Computed values

[r²SCAN] Cd2KRbAs2 (P-3m1, #164), neutral antisite K on the Rb sublattice, 24-site supercell, all Δμ = 0 relative to the elemental phases: ΔEf = 0.01 eV
[r2SCAN+D3(BJ)] RuIn2BiO8 (Cmmm), Vac_O^× center (next to 1 Bi, 1 In and 1 Ru), 24-atom host supercell, chemical potentials taken from the elemental phases (remark: doubtful: it includes the strain energy of another functional's geometry): ΔEf = 1.99 eV
[r2SCAN+SOC] ordered Mg0.5Zn0.5Pd (I4/mmm), Mg_Zn^× center, 32-atom host supercell, chemical potentials taken from the elemental phases (remark: doubtful: it includes the strain energy of another functional's geometry): ΔEf = -0.16 eV
[r²SCAN] ordered Cd0.4Hg0.6Se0.4Te0.6 (Cm), Vac_Te^× center (next to 4 Cd), 30-atom host supercell, chemical potentials taken from the elemental phases: ΔEf = 2.74 eV
[r²SCAN] YSc2Cu (Cmcm), Sc_Y^× center, 32-atom host supercell, chemical potentials taken from the elemental phases: ΔEf = 0.20 eV
[MACE-MPA-0 (machine-learned potential)] TiTaCo2Al4 (Pmm2), Vac_Ta^× center, 32-atom host supercell, chemical potentials taken from the elemental phases: ΔEf = 0.90 eV
[HSE06] RhPt (P4/nmm), Vac_Rh^× center, 32-site supercell, μ_Rh at the Rh-rich limit (remark: doubtful: it includes the strain energy of another functional's geometry): ΔEf = 1.40 eV
[AM05] Mo2Ru3Co3 (P-6m2), neutral Mo vacancy (site 1 of 2), 24-atom cell, from the pure elements (remark: doubtful: it includes the strain energy of another functional's geometry): ΔEf = 4.21 eV
[r²SCAN] ordered Hf0.5Ti1.5CN (Pmmm), Vac_Hf^× center, 32-atom host supercell, chemical potentials taken from the elemental phases: ΔEf = 6.76 eV
[PBEsol] Hf4NbN5 (I4/m), neutral N vacancy (next to 5 Hf and 1 Nb), 30-atom cell, from the pure elements: ΔEf = 3.25 eV
[r²SCAN] Sc3Zr3MnSb2 (P-62m), neutral Sb vacancy, 27-atom cell, from the pure elements: ΔEf = 3.82 eV
[r²SCAN] Ti3PtSe6 (R-3), Vac_Se^× center, 30-atom host supercell, chemical potentials taken from the elemental phases: ΔEf = 2.51 eV